First-principles data

rev-vdW-DF2 gives the Ir(211) surface reaction CpH_ads → Cp_ads + H_ads a C-H distance in the transition state (breaking bond) of 1.46 Å, a magnitude of the transition state's imaginary frequency (rigid slab) of 663 cm-1, a net Bader charge on the adsorbate in the transition state of -0.07 e and a zero-point correction to the forward barrier of -0.14 eV.

rev-vdW-DF2 predicts that CH₄* → CH₃* + H* on Rh(111) precovered with 4.0 CHC/nm² (1.01 nm² cell) (remark: the surface itself rearranges; the layer rearranges into a lower form than its reference) has a C-H distance in the transition state (breaking bond) of 1.53 Å, a magnitude of the transition state's imaginary frequency (rigid slab) of 912 cm-1, a net Bader charge on the adsorbate in the transition state of -0.03 e and a zero-point correction to the forward barrier of -0.12 eV.